Computed values

Mg2Gd3In (Cmmm)
functional: PBEsol
energy of formation: -0.26 eV per atom

CdBi2O6 (cadmium bismuth oxide) (P-31m, no. 162)
functional: MACE-MPA-0 (machine-learned potential)
energy of formation: -1.01 eV per atom

Ba2SnGeO6 (P4/mmm)
functional: HSE06
energy of formation: -2.19 eV per atom

Nb2PdSe4 (C2/m)
functional: PBEsol
energy of formation: -0.76 eV per atom

BiCuOTe (P4/nmm, no. 129)
functional: LDA
remark: doubtful: it includes the strain energy of another functional's geometry
energy of formation: -0.69 eV per atom

CaZnGe (calcium zinc germanide) (P63/mmc, no. 194)
functional: PBEsol
energy of formation: -0.56 eV per atom

Y2AsPO6 (R3m)
functional: HSE06
energy of formation: -2.68 eV per atom

CsAuZnSe2 (cesium gold zinc selenide) (Cmme, no. 67)
functional: MACE-MPA-0 (machine-learned potential)
energy of formation: -0.76 eV per atom

Sc4O (scandium oxide) (Cmce, no. 64)
functional: MACE-MPA-0 (machine-learned potential)
energy of formation: -1.23 eV per atom

Ti-Fe-Au compound Ti5Fe4Au (P4/mmm, no. 123)
functional: TM
energy of formation: -0.38 eV per atom

Ni-Pd-In compound NiPd4In (Cmmm, no. 65)
functional: r2SCAN
energy of formation: -0.27 eV per atom

ordered FeSn1.25Si0.75 (C2, no. 5)
functional: MACE-MPA-0 (machine-learned potential)
energy of formation: 0.08 eV per atom

Mn-V-Rh compound Mn3VRh4 (Im-3m, no. 229)
functional: r2SCAN
energy of formation: -0.45 eV per atom

PtNi5Si6 (platinum nickel silicide) (Pmm2, no. 25)
functional: HSE06
energy of formation: -0.50 eV per atom

CrRhF6 (chromium rhodium fluoride) (P-31c, no. 163)
functional: PBEsol
energy of formation: -2.05 eV per atom

B3Al5Sb7As (R3m)
functional: r2SCAN
energy of formation: 0.10 eV per atom